Simulation summary

NiAs<sub>2</sub>O<sub>6</sub> (P-31m)
functional: r²SCAN+U shifted to the HSE06 gap
direct absorption onset at α = 1 μm⁻¹: 5.07 eV
calculated optical absorption onset relative to E<sub>g</sub>: 0.43 eV
direct absorption onset at α = 10 μm⁻¹: 5.60 eV
direct optical absorption coefficient α at λ = 589 nm: 0.00 per μm
η<sub>max</sub> of an ideal 0.5 μm thick solar cell (direct transitions only): 0.0 %

CsEuCr<sub>2</sub>O<sub>8</sub> (P-3m1)
functional: r²SCAN shifted to the HSE06 gap
direct absorption onset at α = 1 μm⁻¹: 3.35 eV
calculated optical absorption onset relative to E<sub>g</sub>: 0.00 eV
direct absorption onset at α = 10 μm⁻¹: 3.51 eV
direct optical absorption coefficient α at λ = 589 nm: 0.00 per μm
η<sub>max</sub> of an ideal 0.5 μm thick solar cell (direct transitions only): 1.9 %

SrPbTeO<sub>6</sub> (P-31c)
functional: r²SCAN shifted to the HSE06 gap
direct absorption onset at α = 1 μm⁻¹: 3.88 eV
calculated optical absorption onset relative to E<sub>g</sub>: 0.55 eV
direct absorption onset at α = 10 μm⁻¹: 4.42 eV
direct optical absorption coefficient α at λ = 589 nm: 0.00 per μm
η<sub>max</sub> of an ideal 0.5 μm thick solar cell (direct transitions only): 0.4 %

KBC4O8 (Cmcm)
functional: r²SCAN shifted to the HSE06 gap
direct absorption onset at α = 1 μm⁻¹: 5.58 eV
calculated optical absorption onset relative to E<sub>g</sub>: 0.20 eV
direct absorption onset at α = 10 μm⁻¹: 5.81 eV
direct optical absorption coefficient α at λ = 589 nm: 0.00 per μm
η<sub>max</sub> of an ideal 0.5 μm thick solar cell (direct transitions only): 0.0 %

Li<sub>2</sub>UNbO<sub>6</sub> (P2<sub>1</sub>/c)
functional: r²SCAN+U shifted to the HSE06 gap
direct absorption onset at α = 1 μm⁻¹: 4.67 eV
calculated optical absorption onset relative to E<sub>g</sub>: 1.38 eV
direct absorption onset at α = 10 μm⁻¹: 4.98 eV
direct optical absorption coefficient α at λ = 589 nm: 0.00 per μm
η<sub>max</sub> of an ideal 0.5 μm thick solar cell (direct transitions only): 0.3 %

NaPrFeH<sub>6</sub> (P3m1)
functional: r²SCAN shifted to the HSE06 gap
remark: 4f levels left out
direct absorption onset at α = 1 μm⁻¹: 3.31 eV
calculated optical absorption onset relative to E<sub>g</sub>: 0.35 eV
direct absorption onset at α = 10 μm⁻¹: 3.76 eV
direct optical absorption coefficient α at λ = 589 nm: 0.00 per μm
η<sub>max</sub> of an ideal 0.5 μm thick solar cell (direct transitions only): 2.3 %

C9H12ClCuN5O6 (P-1)
functional: r²SCAN+rVV10 shifted to the HSE06 gap
direct absorption onset at α = 1 μm⁻¹: 3.69 eV
calculated optical absorption onset relative to E<sub>g</sub>: 0.04 eV
direct absorption onset at α = 10 μm⁻¹: 3.71 eV
direct optical absorption coefficient α at λ = 589 nm: 0.00 per μm
η<sub>max</sub> of an ideal 0.5 μm thick solar cell (direct transitions only): 0.6 %

KPrS<sub>2</sub> (R-3m)
functional: r²SCAN+rVV10 shifted to the HSE06 gap
remark: 4f levels left out
direct absorption onset at α = 1 μm⁻¹: 3.61 eV
calculated optical absorption onset relative to E<sub>g</sub>: 0.49 eV
direct absorption onset at α = 10 μm⁻¹: 3.71 eV
direct optical absorption coefficient α at λ = 589 nm: 0.00 per μm
η<sub>max</sub> of an ideal 0.5 μm thick solar cell (direct transitions only): 0.7 %